Simulation summary

monoclinic HfO2 in P2_1/c, Nb_{Hf}-Al_{Hf}, charge -1, spin 1/2, about C1 symmetry, nucleus: Hf with 7 O at 2.04 to 2.26 Å, 3.47 Å from the atom with the most spin by HSE06 hybrid DFT (remark: hardly checked against measurements for such a metal; the isotropic part lacks core polarization) → ¹⁷⁷Hf isotropic hyperfine parameter a_iso 5.93 MHz, ¹⁷⁷Hf dipolar HFC A_dip (A∥ = A_iso + 2A_dip) -0.16 MHz